PoGa2Se4 (space group I4/m), (101) surface, 9.7 Å film | r2SCAN meta-GGA | ionization potential: 5.79 eV